With r2SCAN shifted to the HSE06 gap, we obtain for rhombohedral Cr3GaMn2S8 in R-3m a zero-frequency electronic refractive index of 2.77, an electronic contribution to the dielectric constant of 7.69, a refractive index at 589 nm of 3.10, a birefringence in the long-wavelength limit of 0.013, a birefringence value (Δn) at λ = 589 nm of 0.006 and a direct-transition absorption onset at α = 1 × 10⁴ cm⁻¹ of 2.26 eV.
Calculations on orthorhombic ZnPtIrCa2 in Imm2 with r²SCAN yield a bulk modulus B0 of 92 GPa.